First-principles data

r²SCAN predicts that β-Ga2O3:Re (C2/m) with [Re] = 1.6×10²¹ cm⁻³ (4.17% of the Ga sites) (periodic array of neutral dopants, site beside 6 O, at the undoped r2SCAN lattice, site symmetry m, no spin-orbit coupling) (remark: the same calculation in HSE06 missed its lab check; dopant states pin the Fermi level, so the carrier count is an estimate) has an optical effective mass along a (undoped host with as many electrons in rigid bands) of 0.355 m_e, an optical effective mass along b (undoped host with as many electrons in rigid bands) of 0.353 m_e and an optical effective mass normal to a and b (undoped host with as many electrons in rigid bands) of 0.342 m_e.
transition-state theory on HSE06-D3(BJ)//r2SCAN+rVV10 with a CCSD(T) cluster correction gives the reaction O-SiH2Me* + NH3 → O-SiHMe(NH2)* + H2 (co-reactant's ligand exchange; following O-H* + SiH3Me → O-SiH2Me* + H2; the grafted Si is bonded to one O of the surface) on OH-terminated α-cristobalite SiO2(101) with 4.9 OH nm⁻² as single silanols (1.63 nm² cell) (remark: r2SCAN+rVV10 missed its lab check on barriers; a higher saddle may lie on the way) a log10 of the rate of crossing the barrier in s⁻¹ (from the gas at 1 Torr, per free site, 100 °C) of -11.4, a log10 of the rate of crossing the barrier in s⁻¹ (from the gas at 1 Torr, per free site, 200 °C) of -9.0, a log10 of the rate of crossing the barrier in s⁻¹ (from the gas at 1 Torr, per free site, 300 °C) of -7.4, a log10 of the rate of crossing the barrier in s⁻¹ (from the gas at 1 Torr, per free site, 400 °C) of -6.2, a log10 of the rate constant of crossing the barrier in s⁻¹ (from the adsorbed state, 100 °C) of -9.4 and a log10 of the rate constant of crossing the barrier in s⁻¹ (from the adsorbed state, 200 °C) of -5.2.
PBEsol on HSE06 geometries gives Ag on Ti's site in tetragonal SrTiO3 [I4/mcm] (charge -1, spin 1, about C1 symmetry, nucleus: Ti with 6 O at 1.88 to 2.04 Å, 3.94 Å from the atom with the most spin) (remark: not checked against measurements; some of the distortion may be the host's own) a quadrupole coupling eQVzz/h of ⁴⁷Ti of -17.9 MHz.
harmonic transition-state theory on r2SCAN+rVV10//rev-vdW-DF2 gives the step H2* + I* → HI* + H* on Mo(321) with a preadsorbed I coverage of 6.3 nm⁻² (1.11 nm² cell) (remark: the same calculation in rev-vdW-DF2 missed its lab check on clean surfaces' barriers; an adsorbed state may be short-lived; only an estimate, as no saddle converged) a log10 of the forward rate constant in s⁻¹ (200 °C, per site at unit coverages) of -6.7, a log10 of the forward rate constant in s⁻¹ (300 °C, per site at unit coverages) of -4.0, a log10 of the forward rate constant in s⁻¹ (400 °C, per site at unit coverages) of -2.1 and a log10 of the backward rate constant in s⁻¹ (300 °C, per site at unit coverages) of 4.6.